Computed values

crystal; case; method; remark; result
Si-O bond breaking by H3PO4(aq) in SiO2 modeled as a Si(OH)3-OSi(OH)3 cluster; no further explicit waters, etchant at 1 mol/L, an alternative to the lowest path found, associative path; r2SCAN-D4/SMD//B3LYP-D4; this method missed its lab check; effective activation Gibbs energy at 25 °C (maximum rise above the lowest preceding minimum, reactants included) 88.8 kJ mol⁻¹
Ga-Sb bond breaking by HBr(aq) in GaSb modeled as a Ga(OH)2(H2O)-SbH2 cluster; 3 further explicit waters, etchant at 1 mol/L, its parts already together, a path on which the metal first binds the new group; LC-ωPBE-D3(BJ)/SMD//B3LYP-D4; "this method missed its lab check; the metal has fewer neighbors than in many solids, so may react far more easily than its film; the metal may hold too few waters; ωB97M-V's barriers on metals are below measured ones"; "effective activation Gibbs energy at 25 °C (maximum rise above the lowest preceding minimum, reactants included) 93.4 kJ mol⁻¹; per-bond log10 TST rate (rate in s⁻¹) for 1 M preassociated etchant at T = 25 °C -3.6"
aqueous-phase H2O2 oxidation of the Si-H bond in SiH(OH)2-H; 3 further explicit waters, etchant at 1 mol/L, an alternative to the lowest path found, multistep oxidation; LC-ωPBE-D3(BJ)/SMD//B3LYP-D4; this method missed its lab check; effective activation Gibbs energy at 25 °C (maximum rise above the lowest preceding minimum, reactants included) 151.0 kJ mol⁻¹
Si nitride Si-N scission by HF (Si(OH)3-NH2 cluster, aqueous phase); 6 further explicit waters, etchant at 1 mol/L, associative path; r2SCAN-D4/SMD//B3LYP-D4; "this method missed its lab check; ωB97M-V's Si-N barriers are far below those from measured etch rates"; "effective activation Gibbs energy at 25 °C (maximum rise above the lowest preceding minimum, reactants included) 31.2 kJ mol⁻¹; log10 of the pseudo-first-order Eyring rate constant per bond in s⁻¹ at 25 °C and 1 mol/L etchant 7.3"
reaction of H3O⁺(aq) with the WO3 model cluster WO2(OH)-OWO2OH that hydrolyzes the W–O bond; 6 further explicit waters, etchant at 1 mol/L, hydrolysis; ωB97M-V/SMD//B3LYP-D4; "this method missed its lab check; the metal has fewer neighbors than in many solids, so may react far more easily than its film; the metal may hold too few waters; ωB97M-V's barriers on metals are below measured ones; forms with a further bridge, which can be much lower, were left out"; "effective activation Gibbs energy at 25 °C (maximum rise above the lowest preceding minimum, reactants included) 49.1 kJ mol⁻¹; log10 of the pseudo-first-order Eyring rate constant per bond in s⁻¹ at 25 °C and 1 mol/L etchant 4.2"
the aqueous cleavage of the Si-Si bond of Si(OH)F-Si on an edge of a ten-atom cage cut from silicon and capped with H, as on a (100) face (a cluster model of silicon) by acid hydrolysis with H3O⁺; 3 further explicit waters, etchant at 1 mol/L, a second alternative to the lowest path found, direct path with no adduct; r2SCAN-D4/SMD//B3LYP-D4; "this method missed its lab check; probably too high, as the hydronium must stay beside the bond"; effective activation Gibbs energy at 25 °C (maximum rise above the lowest preceding minimum, reactants included) 124.7 kJ mol⁻¹
the aqueous cleavage of the Si-N bond of Si(OSiH3)3-NHSiH3 (a cluster model of silicon oxynitride) by two HF; 3 further explicit waters, etchant at 1 mol/L, its parts already together, associative path; PBE0-D3(BJ)/SMD//B3LYP-D4; "this method missed its lab check; ωB97M-V's Si-N barriers are far below those from measured etch rates"; "effective activation Gibbs energy at 25 °C (maximum rise above the lowest preceding minimum, reactants included) 56.6 kJ mol⁻¹; per-bond log10 TST rate (rate in s⁻¹) for 1 M preassociated etchant at T = 25 °C 2.9"
the aqueous cleavage of the Si-O bond of Si(OH)3-OSiH3 (a cluster model of SiO2) by acid hydrolysis with H3O⁺; 4 further explicit waters, etchant at 1 mol/L, associative path; PBE0-D3(BJ)/SMD//B3LYP-D4; "this method missed its lab check; probably too high, as the hydronium must stay beside the bond"; "effective activation Gibbs energy at 25 °C (maximum rise above the lowest preceding minimum, reactants included) 81.3 kJ mol⁻¹; log10 of the pseudo-first-order Eyring rate constant per bond in s⁻¹ at 25 °C and 1 mol/L etchant -1.5"
Zr-O bond breaking by H3PO4(aq) in ZrO2 modeled as a Zr(OH)3-OZr(OH)3 cluster; 4 further explicit waters, etchant at 1 mol/L, an alternative to the lowest path found, a path on which the metal first binds the new group; ωB97M-V/C-PCM//B3LYP-D4; "this method missed its lab check; the metal has fewer neighbors than in many solids, so may react far more easily than its film; the metal may hold too few waters; ωB97M-V's barriers on metals are below measured ones; forms with a further bridge, which can be much lower, were left out"; effective activation Gibbs energy at 25 °C (maximum rise above the lowest preceding minimum, reactants included) 91.0 kJ mol⁻¹
Si-O bond breaking by H3PO4(aq) in SiO2 modeled as a Si(OSiH3)(OH)2-OSiH3 cluster; 6 further explicit waters, etchant at 1 mol/L, an alternative to the lowest path found, associative path; ωB97M-V/SMD//B3LYP-D4; this method missed its lab check; effective activation Gibbs energy at 25 °C (maximum rise above the lowest preceding minimum, reactants included) 75.4 kJ mol⁻¹
reaction in water of the HF2⁻ anion with the silicon nitride model compound Si(NHSiH3)(OH)2-NHSiH3 to break the Si–N bond; 3 further explicit waters, etchant at 1 mol/L, a second alternative to the lowest path found, associative path; PBE0-D3(BJ)/SMD//B3LYP-D4; "this method missed its lab check; ωB97M-V's Si-N barriers are far below those from measured etch rates"; effective activation Gibbs energy at 25 °C (maximum rise above the lowest preceding minimum, reactants included) 56.3 kJ mol⁻¹
the aqueous cleavage of the Si-N bond of Si(OH)3-NHSiH3 (a cluster model of silicon nitride) by OH⁻; 2 further explicit waters, etchant at 1 mol/L, associative path; ωB97M-V/SMD//B3LYP-D4; "this method missed its lab check; ωB97M-V's Si-N barriers are far below those from measured etch rates"; "effective activation Gibbs energy at 25 °C (maximum rise above the lowest preceding minimum, reactants included) 53.4 kJ mol⁻¹; log10 of the pseudo-first-order Eyring rate constant per bond in s⁻¹ at 25 °C and 1 mol/L etchant 3.4; log k_2 (Eyring, per bond, k_2 in M⁻¹ s⁻¹, 25 °C, infinite dilution) 6.8"
the aqueous cleavage of the Si-O bond of Si(OH)2-O in the ring Si(OH)2O(SiH2O)2 (a cluster model of strained SiO2) by H2F3⁻; 3 further explicit waters, etchant at 1 mol/L, associative path; ωB97M-V/C-PCM//B3LYP-D4; this method missed its lab check; "effective activation Gibbs energy at 25 °C (maximum rise above the lowest preceding minimum, reactants included) 61.7 kJ mol⁻¹; log10 of the pseudo-first-order Eyring rate constant per bond in s⁻¹ at 25 °C and 1 mol/L etchant 2.0"
reaction in water of the HF2⁻ anion with the silicon nitride model compound SiF3-N(SiH3)2 to break the Si–N bond; 1 further explicit water, etchant at 1 mol/L, associative path; r2SCAN-D4/SMD//B3LYP-D4; "this method missed its lab check; with so few waters the barrier may be far off; ωB97M-V's Si-N barriers are far below those from measured etch rates"; "effective activation Gibbs energy at 25 °C (maximum rise above the lowest preceding minimum, reactants included) 43.9 kJ mol⁻¹; log10 of the pseudo-first-order Eyring rate constant per bond in s⁻¹ at 25 °C and 1 mol/L etchant 5.1"
In–N bond cleavage in InCl2(H2O)-NHIn(OH)2(H2O) (a cluster model of InN) by F⁻ in aqueous solution; 3 further explicit waters, etchant at 1 mol/L, a path on which the metal first binds the new group; PBE0-D3(BJ)/SMD//B3LYP-D4; "this method missed its lab check; the metal has fewer neighbors than in many solids, so may react far more easily than its film; the metal may hold too few waters; ωB97M-V's barriers on metals are below measured ones; forms with a further bridge, which can be much lower, were left out"; "effective activation Gibbs energy at 25 °C (maximum rise above the lowest preceding minimum, reactants included) 68.8 kJ mol⁻¹; log10 of the pseudo-first-order Eyring rate constant per bond in s⁻¹ at 25 °C and 1 mol/L etchant 0.7"
the aqueous cleavage of the Ti-O bond of Ti(OH)F2-OTi(OH)3 (a cluster model of TiO2) by HF2⁻; 3 further explicit waters, etchant at 1 mol/L, an alternative to the lowest path found, a path on which the metal first binds the new group; ωB97M-V/SMD//B3LYP-D4; "this method missed its lab check; the metal has fewer neighbors than in many solids, so may react far more easily than its film; the metal may hold too few waters; ωB97M-V's barriers on metals are below measured ones; forms with a further bridge, which can be much lower, were left out"; effective activation Gibbs energy at 25 °C (maximum rise above the lowest preceding minimum, reactants included) 65.3 kJ mol⁻¹
the aqueous cleavage of the Si-O bond of Si(OH)2F-OSi(OH)3 (a cluster model of SiO2) by HF2⁻; 2 further explicit waters, etchant at 1 mol/L, associative path; r2SCAN-D4/SMD//B3LYP-D4; this method missed its lab check; "effective activation Gibbs energy at 25 °C (maximum rise above the lowest preceding minimum, reactants included) 41.7 kJ mol⁻¹; log10 of the pseudo-first-order Eyring rate constant per bond in s⁻¹ at 25 °C and 1 mol/L etchant 5.5"
Ge-H cleavage, GeH2(SiH3)-H cluster for SiGe, OH⁻ with N(CH3)4⁺, aqueous; 3 further explicit waters, etchant at 1 mol/L, its parts already together, direct path with no adduct; PBE0-D3(BJ)/SMD//B3LYP-D4; "this method missed its lab check; rough, as its top isn't a saddle; ωB97M-V's barriers for Ge and SiGe are far above those from measured etch rates"; "effective activation Gibbs energy at 25 °C (maximum rise above the lowest preceding minimum, reactants included) 118.7 kJ mol⁻¹; per-bond log10 TST rate (rate in s⁻¹) for 1 M preassociated etchant at T = 25 °C -8.0"
the aqueous cleavage of the Si-Ge bond of Si(OH)F2-GeH3 (a cluster model of SiGe) by HF2⁻; 3 further explicit waters, etchant at 1 mol/L, an alternative to the lowest path found, associative path; ωB97M-V/SMD//B3LYP-D4; "this method missed its lab check; ωB97M-V's barriers for Ge and SiGe are far above those from measured etch rates"; effective activation Gibbs energy at 25 °C (maximum rise above the lowest preceding minimum, reactants included) 50.5 kJ mol⁻¹
aqueous cleavage of the Si-Si bond of Si(OH)-Si at a corner of a ten-atom cage cut from silicon and capped with H, as on a (111) face (a cluster model of silicon) by F⁻ with NH4⁺; 3 further explicit waters, etchant at 1 mol/L, its parts already together, associative path; LC-ωPBE-D3(BJ)/SMD//B3LYP-D4; this method missed its lab check; "effective activation Gibbs energy at 25 °C (maximum rise above the lowest preceding minimum, reactants included) 89.1 kJ mol⁻¹; per-bond log10 TST rate (rate in s⁻¹) for 1 M preassociated etchant at T = 25 °C -2.8"
oxidation in aqueous solution of the Si-Si bond in SiH(OH)-Si on an edge of a ten-silicon-atom cage capped with H, mimicking a (100) face, by H2O2 together with F⁻ ions; 3 further explicit waters, etchant at 1 mol/L, its parts already together, multistep oxidation; ωB97M-V/SMD//B3LYP-D4; this method missed its lab check; "effective activation Gibbs energy at 25 °C (maximum rise above the lowest preceding minimum, reactants included) 58.9 kJ mol⁻¹; per-bond log10 TST rate (rate in s⁻¹) for 1 M preassociated etchant at T = 25 °C 2.5"
Si-Si oxidation in the Si(SiH3)(OH)2-SiH3 silicon cluster model by H2O2(aq); 6 further explicit waters, etchant at 1 mol/L, multistep oxidation; ωB97M-V/SMD//B3LYP-D4; this method missed its lab check; "effective activation Gibbs energy at 25 °C (maximum rise above the lowest preceding minimum, reactants included) 87.9 kJ mol⁻¹; log10 of the pseudo-first-order Eyring rate constant per bond in s⁻¹ at 25 °C and 1 mol/L etchant -2.6; log k_2 (Eyring, per bond, k_2 in M⁻¹ s⁻¹, 25 °C, infinite dilution) -2.6"
reaction in water of the H2PO4⁻ anion with the silicon nitride model compound Si(NH2)2(OH)-NH2 to break the Si–N bond; 3 further explicit waters, etchant at 1 mol/L, an alternative to the lowest path found, associative path; LC-ωPBE-D3(BJ)/SMD//B3LYP-D4; "this method missed its lab check; ωB97M-V's Si-N barriers are far below those from measured etch rates"; effective activation Gibbs energy at 25 °C (maximum rise above the lowest preceding minimum, reactants included) 34.5 kJ mol⁻¹
aqueous cleavage of the Si-N bond of Si(SiH3)2(NH2)-NHSiH3 (a cluster model of silicon-rich nitride) by water; 3 further explicit waters, in pure water, associative path; PBE0-D3(BJ)/SMD//B3LYP-D4; "this method missed its lab check; ωB97M-V's Si-N barriers are far below those from measured etch rates"; "effective activation Gibbs energy at 25 °C (maximum rise above the lowest preceding minimum, reactants included) 70.7 kJ mol⁻¹; log10 of the pseudo-first-order Eyring rate constant per bond in s⁻¹ at 25 °C in pure water 0.4"